DFT results

According to evGW@r2SCAN, Ge3Si3N8 (space group R3) (-3% uniaxial strain along [0001]) has a theoretical band gap of 5.5 eV.
At the HSE06+D3 level, C₂H₆Cl₅SeTa (space group Cmc2₁) (under biaxial strain of +2% in the (001) plane) shows a theoretical band gap of 3.3 eV.
At the DD-r2SCANH level, ZnGaSiN₃ (space group Cc) shows a theoretical band gap of 4.8 eV.
According to PBEsol, ZrCu₃S₄ (space group P4̄3m) (under biaxial strain of -1% in the (001) plane) has a theoretical band gap of 0.0 eV.
At the HSE06 level, Cd₅S₃Te₂ (space group Imm2) (+1.5% biaxial strain in (010), no Poisson relaxation) shows a theoretical band gap of 1.1 eV. Experiment gives CdS0.6Te0.4 (alloy) an optical gap of 1.54 eV (film, direct allowed transition, Tauc plot).
According to optB88-vdW, Lu₂Cu₂S₅ (space group P4₂/m) has a theoretical band gap of 0.0 eV.
At the HSE06 level, SrCaNI (space group P-3m1) (P3m1 order with 50% unlike pairs) shows a theoretical band gap of 3.0 eV.
According to rVV10, HfCl₂ (space group Fmm2) (lattice parameters set to TiCl₂ values) has a theoretical band gap of 0.6 eV.